- Y2C electride (R-3m): WC DOS near EF (about ±0.2 eV) 0.944 states/eV per atom, mean Fermi speed 2.165 10⁵ m/s
- TiV2MoO10 (P4, No. 75): r2SCAN cell parameter a 6.592 Å, unit-cell edge length c 4.125 Å
- Mg2LaCo9 (R-3m): HSE06 DOS near EF (about ±0.4 eV) 0.463 states/eV per atom, spin polarisation near the Fermi level -39.22 %, maximum site-projected spin moment 1.990 μ_B
- La6GaSb2 (P-62m, No. 189), (10-10)-oriented surface, slab thickness = 7.4 Å: PBEsol surface formation energy 0.99 J/m^2
- LaScNiS3 (P21/m), (010) surface, 5.6 Å film: r2SCAN+rVV10 CBM depth below vacuum 3.73 eV
- CeCoGe3 (I4mm, No. 107), (100)-oriented surface, slab thickness = 8.5 Å: optPBE-vdW WF 4.13 eV
- Ir3PtNi4Si8 (Pm, No. 6), neutral iridium monovacancy (next to 4 Ir and 6 Si), supercell size: 32 atoms, reference: pure elements: PET-OMat-S (machine-learned potential) formation energy E_f 1.64 eV
- PtCoNiCu3 (Cm, No. 8): MACE-MPA-0 (machine-learned potential) transverse wave speed cT in a polycrystalline solid 2.325 km/s, ΘD (elastic) 335.5 K